DFT results

[PBE+D3(BJ)] BiSb3Se2Te4 (Pm): avg. interlayer spacing = 9.799 angstrom
[PBE+D3(BJ)] As2 Br2 S1 Se1 (P2₁/m, #11): electron effective mass m* = 0.33 m_0
[DFT-PBEsol] ordered Hf₀.₂₅Ti₀.₇₅O₂ (C222, #21), N atom occupying an O lattice site (N_O) (site 1 of 3), substitution level 1/24: substitutional energy = 5.07 eV
[DFT (LDA)] BiSb5Te5Se (P3m1): ΔE_f = -0.13 eV per atom